| crystal | space group | case | theory | remark | result |
|---|---|---|---|---|---|
| hydroxylated hexagonal La2O3(0001), with 10.0 OH per nm² | - | band of the bend of OH bonded to three La (the 3rd highest in wavenumber of 3 such; 2 modes per cell) at the reacting site before the step O-HfCl3* + H2O → O-HfCl2(OH)* + HCl (earlier: HfCl4 binds at O-H and loses Cl as HCl), 1.2 nm² cell | rev-vdW-DF2 | such values missed their lab check in r2SCAN+rVV10; one of several forms of this termination; less sure, as it couples to atoms that were held | harmonic wavenumber (intensity-weighted mean) 582 cm-1 |
| F-43m SiGe containing 7.3×10²⁰ cm⁻³ of Zn_Ge defects (3.12% of Ge sites) | - | ordered alloy, periodic array of neutral dopants, at the undoped r2SCAN lattice, no spin-orbit coupling | TASK on r2SCAN geometries | not checked against measurements; the mass is rough, as the band is strongly mixed | band velocity relative to the undoped band's (corrected for the array's band folding, at the Fermi surface) 0.96 |
| amorphous GaZnO_x (Ga/Zn = 1/1) | - | Ga atom (with a share of the trapped electrons; neighbours O at 1.91, 1.92 and 2.05 Å; nearest metal Zn at 2.42 Å; 4.29 Å from the defect) at interstitial H (charge -1; as a hydroxyl; nearest metals Zn at 2.4 Å, Zn at 2.5 Å, Ga at 2.6 Å, Ga at 2.7 Å and Zn at 2.7 Å) | HSE06 on r2SCAN geometries | such values missed their lab check; a learned potential made the glass; metals trap two of the electrons; includes a lasting rearrangement of the glass | quadrupole coupling C_Q of ⁷¹Ga -25.9 MHz; field-gradient asymmetry η 0.64 |
| α-cristobalite SiO2(101) with 4.9 single silanols per nm² | - | loss peak (mostly the O-H stretch of weakly hydrogen-bonded OH bonded to Si) in the infrared difference spectrum (after less before, reacting groups only, field normal to the surface, 20 cm-1 line width) of the step O-H* + SiH2I2 → O-SiH2I* + HI, 1.6 nm² cell | r2SCAN+rVV10 | such values missed their lab check in r2SCAN+rVV10; the product may have lower forms | harmonic wavenumber 3773 cm-1 |
| c-HfO2 (111) slab in vacuum (Fm-3m, 5 cation layers) | - | with 1 HF taken up on each face per 44 Å² cell | LDA on r2SCAN+rVV10 geometries | not checked against measurements; the film left that phase as it relaxed, and what it became depends on the search | excess energy per surface area (mean of both faces, relative to the crystal and free HF at 0 K) 0.306 J/m²; energy relative to the bulk monoclinic (P21/c) phase and free HF at 0 K 250.0 meV per cation |
| Si | #227 | interstitial Ta at the perfect screw dislocation, Burgers vector 1/2⟨110⟩, line along ⟨110⟩, core structure: glide set, reconstructed with a double period, one defect per 15.4 Å of line | r2SCAN | this method missed its lab check | binding energy to the dislocation (positive if they attract, Fermi level 0.21 eV above the valence band) 1.19 eV; binding energy to the dislocation (positive if they attract, Fermi level 0.57 eV above the valence band) 1.38 eV |
| 3C-SiC(001)-2x1, H-covered except at the site | - | reaction BH3(g) → BH2* + H* (dissociative adsorption) at the two atoms of one dimer (bare Si and bare Si), 1.52 nm² cell | HSE06-D3(BJ)//r2SCAN+rVV10 | r2SCAN+rVV10 missed its lab check on barriers | activation barrier (from the adsorbed state) 0.17 eV; transition-state energy (relative to the separated reactants) -1.75 eV; reverse barrier 1.92 eV |
| CH2CH2CO* → CHCH2CO* + H* on Ir(100) | - | - | optB88-vdW//rev-vdW-DF2 | the same calculation in rev-vdW-DF2 missed its lab check | activation barrier from the adsorbed reactant 0.43 eV |
| GaAs(110)-supported Zn_3 cluster (bare support) | - | lowest form found, unreacted with the surface | PBEsol | the same calculation in r2SCAN+rVV10 missed its lab check; may include a change of the surface itself | binding energy per atom against isolated adatoms (positive if bound) 0.07 eV; energy to detach one atom as an isolated adatom 0.29 eV; energy per atom relative to the bulk metal 0.55 eV; binding energy per atom against free atoms (positive if bound) 1.04 eV |
| amorphous GaZnO_x (Ga/Zn = 5/1) | - | O atom (bonded to 2 Ga and 1 Zn at 1.82 to 1.92 Å), defect-free, quenched sample 5 | r2SCAN with semicore states | such values missed their lab check; a learned potential made the glass | quadrupole coupling C_Q of ¹⁷O 5.73 MHz |
| BN | #186 | wurtzite structure, in shear on (0001) along [1-100], other stresses relaxed | PBEsol | - | true shear stress (at 21% shear strain) 60.3 GPa; true shear stress (at 24.5% shear strain) 66.4 GPa |
| gas-phase dissociation CoEt(CO)4 → CoEt(CO)3 + CO | - | - | PBE0-D3(BJ)//ωB97X-D3(BJ) | not checked against measurements | bond dissociation energy at 0 K 1.02 eV |
| baddeleyite (ZrO2) | - | interstitial carbon atom (C_i) | DD-RSH-CAM | a lower state may be missing; this method missed its lab check | transition level above valence band (+2/-2) 4.35 eV; transition level below conduction band (+2/-2) 1.98 eV |
| otherwise adsorbate-free InAs(110) surface | - | reaction Ga(C2H5)2* → GaC2H5* + H* + C2H4(g) (β-hydride elimination; the group's β H atom goes to a surface In atom that is bonded to its site) at two bonded surface atoms (In-H and As-Ga(C2H5)2), 1.57 nm² cell | HSE06-D3(BJ)//r2SCAN+rVV10 | not checked against measurements | activation barrier 1.91 eV; reverse barrier (from the adsorbed products) 0.80 eV |
| polar Pca2₁ phase of ZrO2 with 6.25 cat.% Sn | - | (111) film at +2% biaxial strain, one quasi-random Zr30Sn2O64 cell, single domain, axis 1 the long one and 3 along the polarization as counted from fluorite | r2SCAN | not checked against measurements | elastic constant C11 211 GPa; elastic constant C22 353 GPa; elastic constant C33 356 GPa; elastic constant C23 106 GPa; elastic constant C13 43 GPa; elastic constant C12 70 GPa |
| an O vacancy in amorphous In-Al oxide (In:Al = 2:1) | - | mean over sites | HSE06 | a learned potential made the glass; probably too shallow; leaves out levels buried in the valence band, so may be too shallow; some of its traps are shallow in r2SCAN, and may ionise in a larger cell | filled Kohn-Sham defect level relative to the conduction band minimum (charge 0) -1.06 eV |